Simulation summary

orthorhombic La$_6$Cd$_3$In [Pmm2] by HSE06 hybrid DFT -> cell volume per atom 32 A^3/atom
Ba4SrAu2S7O [Cm], -1.5% biaxial strain in the (100) plane by r2SCAN+SOC -> calculated minimum vertical band gap 0.641 eV
D022 VNi$_3$ by r2SCAN+rVV10 -> N(E) within ~0.2 eV of E$_F$ 0.615 states/eV per atom, mean carrier speed at the Fermi energy 2.916 10⁵ m/s
rhombohedral Sc$_2$InAl$_2$N$_5$ [R3m] by DFT (PBEsol) -> incompressibility 220 GPa
Rb2Cs2OBr2 [I4/mmm] by MACE-MPA-0 (machine-learned potential) -> lowest optical phonon frequency at Γ (imaginary shown as negative) 24.93 cm^-1
Sb2STeSe [P2/m] by r2SCAN+D3(BJ) -> average distance d$_{avg}$ from Te to the 3 nearest atoms 2.961 Å, average distance d$_{avg}$ from Se to the 3 nearest atoms 2.782 Å
hexagonal YSi$_2$ [P6/mmm], uniaxial [0001] strain of +1.6% by HSE06 hybrid DFT (remark: doubtful: differences from other cells or methods may come from unequal k-meshes, smearings or other settings; without LO-TO splitting) -> highest optical phonon frequency at Γ 429 cm^-1
hexagonal Nb$_4$ZnAlC$_2$ [P$\bar{6}$m2] by DFT-LDA -> cell volume per atom 14 A^3/atom